Computed values

[MACE-MPA-0 (machine-learned potential)] Zr3TiN4O2 (Cm, No. 8) (remark: doubtful: the cell and its end members may not have kept one structure): energy of mixing from Ti2N2O and Zr2N2O in the C2/m structure = 0.995 meV/atom